First-principles data

formula	space group	theory	remark	electron effective mass m* [m_0]
PdSeO3	C2/m	HISS	doubtful: differences from other cells or methods may come from unequal k-meshes, smearings or other settings	1.26